Computed values

Ga3Al2Sb5 in R3m, at 3 GPa by BLYP (remark: doubtful: the gap is so narrow that the bands may be crossed or inverted) -> calculated band gap 0.05 eV; vs lab value: Al0.4Ga0.6Sb (alloy, F-43m): band gap 1.16 eV (300 K, cast ingot, p-type 8.6e17 to 2.8e18 cm-3, optical)
AlB3P4 in Pmm2 by HSE06@PBE -> calculated band gap 1.34 eV